Calculated properties

* PbB2ZrO6 in R-3, #148, substitutional gallium on the lead site, site fraction 1/7: r²SCAN total spin moment m_s of the cell 1 μB, maximum spin magnetic moment on a single atom 0.407 μB
* Al7N2As5 in Cm, #8, substitutional cadmium on the aluminum site (site 4 of 4), site fraction 1/14: HSE06 (remark: doubtful) total spin moment m_s of the cell 0.000 μB, maximum spin magnetic moment on a single atom 0.000 μB
* NaAsS2 in Cc, #9, neutral vacancy on the sodium sublattice, periodic cell with 32 atoms: mBEEF total spin moment m_s of the cell 1 μB, maximum spin magnetic moment on a single atom 0.136 μB
* KTaO3 in Pm-3m, #221, substitutional zinc on the tantalum site, site fraction 1/8: PBEsol total spin moment m_s of the cell 3 μB, maximum spin magnetic moment on a single atom 0.272 μB
* Mo2SSe2Te in P3m1, #156, substitutional bismuth on the tellurium site, site fraction 1/4: HSE06 (remark: doubtful: a missing or small moment may come from starting with too little spin, or none) total spin moment m_s of the cell 0.000 μB, maximum spin magnetic moment on a single atom 0.000 μB
* CuSeO4 in C2/c, #15, substitutional tantalum on the selenium site, site fraction 1/6: DD-r2SCANH total spin moment m_s of the cell 5 μB, maximum spin magnetic moment on a single atom 0.805 μB
* V2Ti2O7 in C2/m, #12, substitutional niobium on the titanium site, site fraction 1/6: LDA+U total spin moment m_s of the cell 13 μB, maximum spin magnetic moment on a single atom 2.213 μB
* MnFeGe in P31m, #157, substitutional lead on the germanium site (next to 6 Fe and 3 Mn), site fraction 1/9: r2SCAN+rVV10 (remark: doubtful) total spin moment m_s of the cell 48.16 μB
* paraelectric BaAl2O4, substitutional arsenic on the oxygen site (5-fold site), dopant: As, 3.12%: PBEsol total spin moment m_s of the cell 1 μB, maximum spin magnetic moment on a single atom 0.427 μB
* half-Heusler TiPtGe, substitutional iron on the titanium site, site fraction 1/8: PBEsol total spin moment m_s of the cell 4 μB, maximum spin magnetic moment on a single atom 3.228 μB
* Na3Tl2Br5 in C2/m, #12, neutral vacancy on the bromine sublattice (6-fold site), periodic cell with 30 atoms: r2SCAN+rVV10 total spin moment m_s of the cell 1 μB, maximum spin magnetic moment on a single atom 0.129 μB
* PbTi3O7 in P21/m, #11, substitutional indium on the titanium site (site 3 of 3), site fraction 1/12: r2SCAN+rVV10 (remark: doubtful: the moment doesn't fit the electron count, so bands are partly filled on this k-mesh) total spin moment m_s of the cell 0.663 μB, maximum spin magnetic moment on a single atom 0.104 μB
* Cs2K2HgAs2 in R-3m, #166, neutral mercury-on-arsenic antisite, periodic cell with 28 atoms: vdW-DF-cx (remark: doubtful) total spin moment m_s of the cell 0.000 μB, maximum spin magnetic moment on a single atom 0.000 μB
* MgCd3S3Se in Cm, #8, neutral vacancy on the cadmium sublattice (next to 2 S and 2 Se), periodic cell with 48 atoms: PBEsol (remark: doubtful: the moment doesn't fit the electron count, so bands are partly filled on this k-mesh) total spin moment m_s of the cell 0.756 μB, maximum spin magnetic moment on a single atom 0.117 μB
* Ni7Al in Fm-3m, neutral B interstitial, 32-atom cell: PBEsol (remark: doubtful) total spin moment m_s of the cell 8.227 μB
* Fe3Al in Fm-3m, Au substituting for Fe (next to 8 Fe), 1 in 24: r2SCAN+rVV10 (remark: doubtful) total spin moment m_s of the cell 57.13 μB